{"formula": "SiH₂Cl adsorbate on the Si termination of TaSi₂(101̄2) with an existing N(CH₃)₂ adlayer (3.9 N(CH₃)₂ nm⁻²)", "case": "surface cell area 1.53 nm²", "xc": "optB88-vdW//rev-vdW-DF2", "remark": "the same calculation in rev-vdW-DF2 missed its lab check on clean surfaces; the layer rearranges into a higher form than its reference, and a lower one may exist", "formation energy taking SiH₄(g), HCl(g) and H₂(g) as reference states [eV]": -1.10, "shift in adsorption energy vs. the clean surface (positive if weaker) [eV]": 0.48}
{"formula": "interstitial hydrogen in amorphous tin zinc oxide (Sn:Zn = 1:2)", "case": "averaged over 8 sites with the hydroxyl O coordinated by 1 Sn and 2 Zn, E_F at the CBM, referenced to ½H₂", "xc": "DFT-HSE06", "remark": "a learned potential made the glass; not checked against measurements", "energy required to form the defect in charge state +1 [eV]": -0.69}
{"formula": "N_O defect near the interface between amorphous Al₂O₃ and the amorphous In₃GaZn₂O₈ beneath it", "case": "0.1 Å into the amorphous In3GaZn2O8 from interface 1, at a site bonded to 1 Al + 1 Ga + 1 In, Fermi level at the VBM of amorphous In3GaZn2O8, against N2 molecules and O2 molecules", "xc": "DFT-HSE06", "remark": "one site in one model; includes a wider rearrangement of the stack; not converged with the cell's size; an unsure charge correction; its depth differs with its charge; not checked against measurements", "formation energy of the +4 charge state [eV]": -3.85}
{"formula": "HfBr on Hf/N-terminated HfN(100)", "xc": "optB88-vdW//rev-vdW-DF2", "remark": "the same calculation in rev-vdW-DF2 missed its lab check", "formation energy, ΔE_form, using solid Hf, HBr gas and H₂ gas as references [eV]": -1.04}
{"formula": "CH₃O on Cp-precovered Mo(321) (2.4 Cp/nm²)", "case": "surface cell area 1.67 nm²", "xc": "RPBE//rev-vdW-DF2", "remark": "the same calculation in rev-vdW-DF2 missed its lab check on clean surfaces; the layer has a lower arrangement that the search missed", "formation energy taking CH₄(g), H₂O(g) and H₂(g) as reference states [eV]": 0.49}
{"formula": "V_Si near the interface of HfO₂/SiO₂ on Si(001)", "case": "upper Si(001)/SiO₂ interface 1, 3.0 Å into the Si, site with 4 Si bonding partners, E_F at the VBM of Si, against Si", "xc": "HISS", "remark": "one site in one model; not converged with the cell's size; not checked against measurements", "formation energy of the -2 charge state [eV]": 6.93}
{"formula": "CH3N(CH)CH adsorbed on Al/Ru-terminated RuAl(110)", "xc": "optB88-vdW//rev-vdW-DF2", "remark": "the same calculation in rev-vdW-DF2 missed its lab check", "formation energy taking CH₄(g), NH₃(g) and H₂(g) as reference states [eV]": 3.11}
{"formula": "an O vacancy near the interface of amorphous Al2O3 on ZnO(11-20)", "case": "3.8 Å into the ZnO from interface 1, at a site bonded to 4 Zn, Fermi level at the VBM of ZnO, against O2 molecules", "xc": "HISS", "remark": "one site in one model; not checked against measurements", "formation energy of the +2 charge state [eV]": -0.14, "formation energy of the +1 charge state [eV]": 2.48, "formation energy of the 0 charge state [eV]": 4.47}